First-principles data

Crystal & Case & Functional & Remark & Shortest Al-Ir distance (adsorbate Al, surface Ir) [Å] & Nearest-neighbor distance from adsorbate Al to surface Al [Å] & Shortest C-Ir distance (adsorbate C, surface Ir) [Å] & Shortest Cl-Al distance (adsorbate Cl, surface Al) [Å] & Intra-adsorbate Al–C bond length [Å] & Intra-adsorbate Al–Cl bond length [Å] \\
\hline
Al(CH$_{3}$)$_{2}$Cl_ad on the IrAl(110) facet terminated by both Al and Ir and already bearing PF$_{3}$ at a surface density of 2.9 nm⁻² & 1.02 nm² surface supercell & rev-vdW-DF2 & a bond is so stretched that an adsorbate may be little more than its pieces; it may split as it lands & 2.45 & 2.91 & 2.21 & 2.59 & 1.96 & 2.25 \\